DFT results

* tantalum mononitride [P-6m2, no. 187], aluminum atoms randomly occupying tantalum lattice sites, c = 2.9/100 per lattice site, or 6% relative to Ta sites only: PBEsol minimum interatomic distance r_min for Al-Al pairs 4.03 Å, shortest Al–Ta distance 2.81 Å, shortest Al–N distance 2.16 Å, minimum interatomic distance r_min for Ta-Ta pairs 2.85 Å, shortest Ta–N distance 2.18 Å, minimum interatomic distance r_min for N-N pairs 2.81 Å
* titanium monoaluminide [P4/mmm, no. 123], randomly distributed Al vacancies, c = 11.8/100 per lattice site, or 24% relative to Al sites only: PBEsol (remark: the lattice partly rebuilt itself on relaxing; a cell changed shape, which a film might not allow) minimum interatomic distance r_min for Al-Al pairs 2.49 Å, shortest Al–Ti distance 2.47 Å, minimum interatomic distance r_min for Ti-Ti pairs 2.32 Å
* Mo3Al [Pm-3n], randomly placed Al vacancies, 12.0 per 100 lattice sites, or 48% of the Al sites: PBEsol minimum interatomic distance r_min for Al-Al pairs 4.06 Å, shortest Al–Mo distance 2.67 Å, minimum interatomic distance r_min for Mo-Mo pairs 2.34 Å
* AlRe2 [I4/mmm, no. 139], aluminum atoms randomly occupying rhenium lattice sites, c = 6.2/100 per lattice site, or 9% relative to Re sites only: PBEsol minimum interatomic distance r_min for Al-Al pairs 2.60 Å, shortest Al–Re distance 2.56 Å, minimum interatomic distance r_min for Re-Re pairs 2.52 Å
* AlCu [C2/m, no. 12], randomly distributed Al vacancies, c = 3.0/100 per lattice site, or 6% relative to Al sites only: PBEsol minimum interatomic distance r_min for Al-Al pairs 2.77 Å, shortest Al–Cu distance 2.33 Å, minimum interatomic distance r_min for Cu-Cu pairs 2.43 Å